First-principles data

Within DFT (PBEsol), monoclinic ordered LaAl0.75Ga0.25 [Cm, monoclinic] (remark: doubtful: the cell and its end members may not have kept one structure) is found to have an alloy formation enthalpy from the Cmcm parent compounds LaGa and LaAl of -1.592 meV atom⁻¹. monoclinic ordered LaAl0.25Ga0.75 [Cm, monoclinic] was studied in DFT (r2SCAN) (remark: doubtful: the cell and its end members may not have kept one structure), where its alloy formation enthalpy from the Cmcm parent compounds LaGa and LaAl equals -1.473 meV atom⁻¹.